{"compound": "(110)-oriented CuCl surface", "system": "top Cu atom (originally bonded to 3 Cl) carrying 2 NMe3, 1.60 nm² slab cell", "method": "r2SCAN+rVV10", "remark": "the whole slab distorted, so it may not be the real surface", "Bader charge of the Cu atom [e]": 0.64, "total Bader charge of the ligands [e]": 0.21, "outward displacement of the Cu atom [Å]": 2.48, "length of the Cu atom's shortest bond to the surface [Å]": 2.48, "number of the Cu atom's remaining bonds to the surface": 2}